Calculated properties

With PBE, we obtain for the (100) face of BaAl4 (I4/mmm) (t_film = 9.1 Å) (remark: doubtful: it includes the strain energy of another functional's geometry) a surface energy of 0.8 J/m2. With LDA, we obtain for the (11-20) face of Al3P2As (P3m1) (t_film = 5.9 Å) an ionization potential of 5.7 eV. With MACE-MPA-0 (machine-learned potential), we obtain for CoCu3 (Cmcm) a volume of 12 Å³/atom. With HSE06@PBE, we obtain for the (001) surface of Zn2As3I (C2/c) (3.9 Å film) a calculated smallest direct gap of 2.141 eV.